First-principles data

We ran r2SCAN on monoclinic ZrCu$_{3}$ (C2/m) (without spin polarization) and found that its V/N is 14 A^3/atom.

When Ba3Y2P4 (P21/m) is calculated with PET-MAD, harmonic, on a structure that the potential relaxed and DFT didn't, the lowest zone-center optical phonon frequency (MLIP, imaginary shown as negative) is 13 cm⁻¹, the ω$_{max}$(Γ) (MLIP, no LO-TO splitting) is 332 cm⁻¹, the lowest phonon frequency at cell-doubling wavevectors from a machine-learning potential (negative if imaginary) is 7 cm⁻¹, the largest imaginary phonon frequency from a machine-learning potential (given as negative, 0 if none) is 0 cm⁻¹, the highest phonon frequency from a machine-learned interatomic potential is 332 cm⁻¹ and the MLIP-predicted mean phonon wavenumber is 150 cm⁻¹.

When monoclinic InVO$_{3}$ (P2$_{1}$/c) (without spin polarization) is calculated with r²SCAN+U, the enthalpy of formation is -1.9 eV atom⁻¹.

When cubic Fe$_{7}$Co$_{8}$Sb (Pm-3m) (double counting: fixed, bands: r2scan, kelvin: 600) is calculated with r²SCAN+DMFT at 600 K with a fixed double counting, the magnetic-ion contribution to the states at the poorer edge of the DMFT gap (0 if there is no gap or a wide band sets it) is 0.00 % and the average long-lived magnetic moment of the Fe atoms from DMFT is 2.48 μB.